Q: What does r2SCAN give for Al (Fm-3m)?
A: The unit cell dimension a is 3.989 angstrom, the theoretical density is 2.823 g/cm3 and the average distance from each atom to its closest neighbor is 2.821 angstrom.
Experimentally, Al (Fm-3m) has a = 4.041 Å (fcc, 293 K) and a density of 2.7 g/cm³ (cast).

Q: What does PBEsol give for hexagonal Mn6CoNi (P-6m2)?
A: The unit cell dimension a is 2.445 angstrom, the c-axis lattice parameter is 15.79 angstrom, the theoretical density is 9.082 g/cm3 and the average distance from each atom to its closest neighbor is 2.403 angstrom.

Q: What does HSE06+D3 give for orthorhombic CH4N2Se (Pmc2_1) (P = 1 GPa)?
A: The unit cell dimension a is 8.566 angstrom, the theoretical density is 2.311 g/cm3, the average distance from each atom to its closest neighbor is 1.159 angstrom, the shortest Se–neighbor distance in the first coordination shell is 1.863 angstrom, the maximum first-shell bond length around selenium is 1.863 angstrom and the volume strain εV is -8.119 %.

Task: estimate the HSE06 result for BaMgYTaO6 (F-43m).
Answer: unit cell dimension a 7.965 angstrom, theoretical density 6.935 g/cm3 and average distance from each atom to its closest neighbor 2.140 angstrom

Task: estimate the r2SCAN result for VMo3B4 (Pm).
Answer: unit cell dimension a 4.474 angstrom, lattice constant b 3.054 angstrom, c-axis lattice parameter 5.865 angstrom, theoretical density 7.918 g/cm3 and average distance from each atom to its closest neighbor 2.055 angstrom

Task: estimate the r2SCAN result for tetragonal Au5Zn3 (P4/mmm) (P = 5 GPa).
Answer: unit cell dimension a 3.194 angstrom, c-axis lattice parameter 12.23 angstrom, theoretical density 15.72 g/cm3, average distance from each atom to its closest neighbor 2.667 angstrom, shortest Au–neighbor distance in the first coordination shell 2.651 angstrom and maximum first-shell bond length around gold 3.219 angstrom

Task: estimate the PBEsol result for tetragonal Na2MnSnSe4 (I-4) (ε_[001] = -1.2%, uniaxial).
Answer: unit cell dimension a 6.856 angstrom, c-axis lattice parameter 9.527 angstrom, theoretical density 3.971 g/cm3, average distance from each atom to its closest neighbor 2.590 angstrom, shortest Se–neighbor distance in the first coordination shell 2.464 angstrom and maximum first-shell bond length around selenium 2.993 angstrom

Task: estimate the HSE06 result for tetragonal AgAlSe2 (P-4m2) (+3% (001) biaxial strain).
Answer: unit cell dimension a 4.064 angstrom, c-axis lattice parameter 6.129 angstrom, theoretical density 4.803 g/cm3, average distance from each atom to its closest neighbor 2.493 angstrom, shortest Al–neighbor distance in the first coordination shell 2.436 angstrom and maximum first-shell bond length around aluminum 2.436 angstrom
When unstrained AgAlSe2 (chalcopyrite, I-42d) is measured, the density is 5.07 g/cm³ (X-ray).